Computed values

When In2C (P63/mmc, no. 194) is calculated with PET-MAD-S 1.6 (machine-learned potential), the mean atomic volume is 18.7 A^3/atom.
We ran SCAN+rVV10 on MgIr2Ga (P4/mmm, no. 123) and found that its mean atomic volume is 13.6 A^3/atom.
We ran HSE06+D3(BJ) on MoBr6 (P-31m, no. 162) and found that its mean atomic volume is 27.6 A^3/atom.
We ran DFT (r2SCAN) on Sn5Ge2Si3 (R3m) and found that its mean atomic volume is 27.9 A^3/atom.